- orthorhombic Ga2Pd2Ca3 (space group Pbcm), (100) surface plane: PBEsol vacuum work function 2.94 eV
- 1:2 ordered perovskite Ta2ZnBa3O9, temperature: 300: HSE06 largest eigenvalue of the κ_l tensor at 300 K (HSE06 + BTE) 4.55 W m⁻¹ K⁻¹, isotropic average of κ_l at 300 K in the absence of isotopic disorder (HSE06 Boltzmann transport calculation) 4.29 W m⁻¹ K⁻¹, τ_4ph⁻¹/τ_tot⁻¹ for heat-carrying phonons at T = 300 K (HSE06, Boltzmann equation) 9.2 %, Λ at κ_cum/κ_L = 0.5 (HSE06 phonon BTE, 300 K) 8.5 nm, BTE-calculated a-axis lattice thermal conductivity κ_L at T = 300 K at the HSE06 level 4.55 W m⁻¹ K⁻¹, bb component of the lattice thermal conductivity tensor at 300 K (BTE with HSE06 force constants) 4.55 W m⁻¹ K⁻¹ [experimental value: thermal conductivity = 3.9 W/(m K) (complex perovskite, ceramic)]